DFT results

[DFT (LDA)] ordered In0.5Sc0.5N [P3m1], under an applied pressure of 6 GPa: calculated band gap = 1.7 eV
[PBE+D3(BJ)] AuITe [P21/c], +3% (010) biaxial strain: calculated band gap = 0.9 eV; vs observed: unstrained AuITe (P21/c): optical gap 0.9 eV (approximate value, spectral reflectance)
[DFT-HSE06] S2Se2TiZr [P3m1] (remark: doubtful: the step to a band edge, which was taken from another method's bands, may not hold here): calculated band gap = 0.5 eV
[DFT-PBEsol] ScAgSn [P-62m]: calculated band gap = 0.0 eV